First-principles data

When an O atom (of a hydroxyl; neighbours Zn at 2.04 Å (which has 4 O), Zn at 2.22 Å (5 O), In at 2.52 Å (6 O); H at 0.970 Å; 0.97 Å from the defect) at interstitial H (charge +1; as a hydroxyl; nearest metals Zn at 2.4 Å, Ga at 2.6 Å, Zn at 2.6 Å, Zn at 2.7 Å and In at 2.8 Å) in amorphous In-Ga-Zn oxide (In:Ga:Zn = 5:1:6) (1 eV broadening, energy scale calibrated to ZnO's measured peak) is calculated with r2SCAN with half a core hole (remark: such values missed their lab check; a learned potential made the glass), the O K-edge XANES onset energy at σ = 0.25 Mb is 533.50 eV, the O K-edge XAS centroid (528–548 eV) is 539.33 eV and the O K-edge absorption peak energy (single peak) is 537.5 eV.